At the r²SCAN + Landauer transport level, the hcp Ru (11-21)[1-100] symmetrical tilt grain boundary containing B (interstitial solute, 2.39×10¹⁴ atoms/cm²) (remark: this method missed its lab check on pure metals' clean boundaries; may not be converged) shows a change in specific resistance relative to the clean grain boundary of 0.15 fΩ m², a specific resistance of 0.546 fΩ m², a mean electron reflectivity of 46.1 % and a ballistic Landauer conductance per unit area of 0.8444 ×10¹⁵ S/m².

According to PBEsol + Landauer transport, Si at the Σ3 (112)[1-10] CTB in BCC Mo (taking the place of molybdenum atoms, 1.37 solute atoms per square nanometre) (remark: the same calculation in r2SCAN missed its lab check on pure metals' clean boundaries; may not be converged) has a change in specific resistance relative to the clean grain boundary of 0.072 fΩ m², a specific resistance of 0.720 fΩ m², a mean electron reflectivity of 47.2 % and a ballistic Landauer conductance per unit area of 0.6552 ×10¹⁵ S/m².

At the PBEsol + Landauer transport level, W replacing Si at the (011) twin boundary of C54-type TiSi2 (3.53 solutes/nm², a < b < c setting) (remark: the same calculation in r2SCAN missed its lab check on pure metals' clean boundaries; may not be converged) shows a change in specific resistance relative to the clean grain boundary of 0.868 fΩ m², a specific resistance of 1.65 fΩ m², a mean electron reflectivity of 50.2 % and a ballistic Landauer conductance per unit area of 0.3041 ×10¹⁵ S/m².

According to r²SCAN + Landauer transport, Ti at the Σ9 (221)[1-10] symmetric tilt boundary in face-centred cubic Cu (taking the place of copper atoms, 1.3 solute atoms per square nanometre) (remark: this method missed its lab check on pure metals' clean boundaries; may not be converged) has a change in specific resistance relative to the clean grain boundary of 0.151 fΩ m², a specific resistance of 0.401 fΩ m², a mean electron reflectivity of 31.4 % and a ballistic Landauer conductance per unit area of 0.7824 ×10¹⁵ S/m².

At the PBEsol + Landauer transport level, H at the Σ3 (112)[1-10] symmetric tilt grain boundary in fcc Rh (interstitial, 1.41 solute atoms per nm²) (remark: the same calculation in r2SCAN missed its lab check on pure metals' clean boundaries; may not be converged) shows a change in specific resistance relative to the clean grain boundary of -0.004 fΩ m², a specific resistance of 0.382 fΩ m², a mean electron reflectivity of 46.7 % and a ballistic Landauer conductance per unit area of 1.223 ×10¹⁵ S/m².

According to r²SCAN + Landauer transport, the fluorite CoSi2 Σ17 (1 -5 5)/(-7 -1 1) asymmetric 61.9° grain boundary doped with interstitial carbon (site 35 of 107, sorted from most to least stable with an ML potential, 0.99 solute atoms nm⁻²) (remark: this method missed its lab check on pure metals' clean boundaries; it moved off that site as it relaxed; may depend on the cell's size; may not be converged) has a change in specific resistance relative to the clean grain boundary of 0.31 fΩ m², a specific resistance of 3.28 fΩ m², an average electron reflection coefficient, incident from the (1 -5 5) grain of 72.4 %, an average electron reflection coefficient, incident from the (-7 -1 1) grain of 72.1 % and a ballistic Landauer conductance per unit area of 0.2206 ×10¹⁵ S/m².

According to LAK + Landauer transport, Ag substituting for Al at the Σ3 (112)[1-10] symmetric tilt grain boundary in CsCl-type NiAl (4.98 solute atoms per nm²) (remark: the same calculation in r2SCAN missed its lab check on pure metals' clean boundaries; the solute changed the boundary's structure; may not be converged) has a change in specific resistance relative to the clean grain boundary of 0.114 fΩ m², a specific resistance of 0.420 fΩ m², a mean electron reflectivity of 30.5 % and a ballistic Landauer conductance per unit area of 0.7262 ×10¹⁵ S/m².

According to LAK + Landauer transport, the B-doped Σ3 (111)[1-10] coherent twin grain boundary of fcc Ir (interstitial solute, 1.3×10¹⁴ atoms/cm²) (remark: the same calculation in r2SCAN missed its lab check on pure metals' clean boundaries; the solute hardly binds there; the solute's site lies off the boundary plane; may not be converged) has a change in specific resistance relative to the clean grain boundary of 0.0303 fΩ m², a specific resistance of 0.130 fΩ m², a mean electron reflectivity of 19.5 % and a ballistic Landauer conductance per unit area of 1.498 ×10¹⁵ S/m².

At the PBEsol + Landauer transport level, interstitial C solute at the asymmetric θ-CuAl2 grain boundary with boundary planes (-5 -3 4) and (-3 2 1) and misorientation angle 31° (site 86 of 95, sorted from most to least stable with an ML potential, 0.91 solute atoms nm⁻²) (remark: the same calculation in r2SCAN missed its lab check on pure metals' clean boundaries) shows a change in specific resistance relative to the clean grain boundary of 0.088 fΩ m², a specific resistance of 1.02 fΩ m², an average electron reflection coefficient, incident from the (-5 -3 4) grain of 50.7 %, an average electron reflection coefficient, incident from the (-3 2 1) grain of 49.2 % and a ballistic Landauer conductance per unit area of 0.4901 ×10¹⁵ S/m².

At the r²SCAN + Landauer transport level, Ta occupying Al sites at a symmetric tilt boundary in CsCl-type RuAl (Σ = 5, boundary plane (310), tilt axis [001]) (solute coverage of 3.55 nm⁻²) (remark: this method missed its lab check on pure metals' clean boundaries; the solute hardly binds there; the solute's site lies off the boundary plane; may not be converged) shows a change in specific resistance relative to the clean grain boundary of 0.12 fΩ m², a specific resistance of 2.52 fΩ m², a mean electron reflectivity of 76.6 % and a ballistic Landauer conductance per unit area of 0.3047 ×10¹⁵ S/m².

According to PBEsol + Landauer transport, Ti substituting for Ni at the (110) twin boundary in MnP-type NiSi (2.94 solute atoms per nm²) (remark: the same calculation in r2SCAN missed its lab check on pure metals' clean boundaries; may not be converged) has a change in specific resistance relative to the clean grain boundary of 0.85 fΩ m², a specific resistance of 2.00 fΩ m², a mean electron reflectivity of 55.2 % and a ballistic Landauer conductance per unit area of 0.2758 ×10¹⁵ S/m².